First-principles data

HSE run on monoclinic Sn2Cd2Rb3Cs in Pm, No. 6, neutral Rb vacancy (V_Rb) (site 1 of 3), 32-atom cell (remark: doubtful) finished: net spin magnetic moment per cell = 1 Bohr magnetons